Computed values

When Y3ZrIn4 (space group #229) is calculated with DFT (PBE), the net magnetization is 0.0 μB per atom.

We ran a study of an altermagnet's splitting in HSE06 (with r2SCAN+U's k-mesh correction) on AgVF7 (space group #74) (remark: from a coarse k-mesh) and found that its HSE06 mean altermagnetic band splitting is 0.043 eV.

We ran DFT (r2SCAN) on KSrGa2Sn2 (space group #194) and found that its E_f is -0.5 eV per atom.

We ran r2SCANh on CrVO3 (space group #161) and found that its r²SCANh bandgap E_g is 2.27 eV and its ΔE_g (smallest vertical gap minus band gap, r²SCANh) is 0.02 eV.